Calculated properties

With DFT-LDA, we obtain for a nanosheet of rhombohedral WS2 (layer count 3) (remark: doubtful) a conduction band minimum below the vacuum level of 4.18 eV.
Calculations on a (11-20)-oriented surface of rhombohedral YAlO3 [R-3c] (film 5.3 angstroms in thickness) with optB88-vdW yield a conduction band minimum below the vacuum level of 2.36 eV.